amorphous Si4O5N2, reaction Si-O + HF → Si-F + H-O of one molecule with one Si-O bond, at one 1.59 Å bond picked as typical, with the attacked Si bonded to 4 O, and the leaving O to 2 Si at an angle of 128° to the bond by r2SCAN on r2SCAN+rVV10 geometries (remark: the same calculation in r2SCAN+rVV10 missed its lab check on reaction energies; a learned potential made the glass; the attacked bond doesn't fully break) => ΔrE relative to the infinitely separated molecule and glass, negative if exoergic 0.77 eV
bare Ru(0001), (diethylamino)trimethylsilane adsorbed, 1.01 nm² cell by rev-vdW-DF2//r2SCAN+rVV10 (remark: this method missed its lab check on desorption) => energy of molecular adsorption, with negative values meaning bound -0.97 eV
transition state for gas-phase ligand exchange between TaCl5 and Al(C2H5)3 to give Ta(C2H5)Cl4 and Al(C2H5)2Cl, step 2 of 2 on the singlet surface by ωB97X-D3(BJ) => modulus of the imaginary frequency ω‡ 55 1/cm, Hirshfeld fragment charge (first reactant) -0.07 e
a-InGaZnO4, O atom (bonded to 2 In, 1 Ga and 1 Zn; 3.89 Å from the defect) at interstitial H (charge -1; as a hydroxyl; nearest metals Ga at 2.3 Å, In at 2.4 Å, Ga at 2.4 Å, Ga at 2.6 Å and In at 3.0 Å) by LAK on r2SCAN geometries (remark: such values missed their lab check; a learned potential made the glass; metals trap two of the electrons, and in HSE06 such forms are almost never as stable as charge +1; includes a lasting rearrangement of the glass) => ¹⁷O quadrupolar coupling constant C_Q 2.47 MHz
non-crystalline SiO2 carrying 4.1 OH per nm² of surface, surface Si atom (bonded to 3 O, and to F of the adsorbate; 1.2 Å below the adsorbate-free surface's top heavy atom; one of 2 alike) beside reacted NF3 (split into FNO (with O from the slab, with no bond to the surface) and 2 × F (on Si)), θ = 0.69 nm⁻² by r2SCAN+rVV10 (remark: one small patch, and a learned potential made the glass; the surface is metastable, as it has a lower form; other products may be lower) => min. Si-O bond distance 1.59 Å, longest Si–O bond 1.62 Å, bond length between surface Si and adsorbate F 1.58 Å
the aqueous reaction H2O + GeH(SiH3)3 → H2 + Ge(OH)(SiH3)3, undissociated molecules at 1 mol/L in pure water, no explicit solvent by ωB97M-V/SMD//B3LYP-D4 (remark: checked against only a few measurements) => reaction Gibbs energy ΔrG at 25 °C 17.2 kJ/mol, electronic energy difference ΔEel (products minus reactants) 30.3 kJ/mol
4H-CSi, Ta substituting for Si (Ta_Si), 4H polytype, quasicubic silicon site, +1 charge state, defect density 1 × 10²⁰ cm⁻³, relaxation time approximation at 300 K without phonon-electron scattering by PBEsol (partly with r2SCAN force constants) + T-matrix and Boltzmann transport (remark: the same calculation in r2SCAN missed its lab check on dopants that give free carriers; the defect's scattering is probably a little low; from a small supercell, whose images affect the defect strongly) => frequency below which phonons carry 50% of the heat 5.6 THz, phonon MFP at 50% thermal conductivity accumulation 94 nm
atomic C adsorbed on Si-terminated Mo5Si3(110) by rev-vdW-DF2 (remark: this method missed its lab check) => formation energy relative to CH4(g) and H2(g) 2.12 eV